## AgCu2SbTe4 (space group I-42m)
r²SCAN+rVV10 results
visible light transmittance of a film 10 nm thick: 33 %
−Re(ε)/Im(ε) at a wavelength of 633 nm: 0.00
reflectance at 633 nm: 41 %
polarised reflectance contrast ΔR at 633 nm: 9 points
color coordinate difference a* − b*: -8.7

## MnZrSi (space group Pnma, No. 62)
DFT (r2SCAN) results
visible light transmittance of a film 10 nm thick: 22.4 %
−Re(ε)/Im(ε) at a wavelength of 555 nm: 0.00
reflectance at 555 nm: 50 %
polarised reflectance contrast ΔR at 555 nm: 7 points

## SnGaZnSb$_3$ (space group Imm2, No. 44)
DFT (r2SCAN) results
visible light transmittance of a film 10 nm thick: 32 %
−Re(ε)/Im(ε) at a wavelength of 633 nm: 0.00
reflectance at 633 nm: 41 %
polarised reflectance contrast ΔR at 633 nm: 4 points
imaginary part of the interband dielectric function averaged over 800–2500 nm: 7.0
mean absorption cross section per unit volume of a small sphere in water at wavelengths from 700 to 1350 nm: 2.62 μm² per μm³

## Y4Ge3 (space group I-43d)
DFT (r2SCAN) results
visible light transmittance of a film 10 nm thick: 30.4 %
−Re(ε)/Im(ε) at a wavelength of 555 nm: 0.00
reflectance at 555 nm: 47 %
polarised reflectance contrast ΔR at 555 nm: 0 points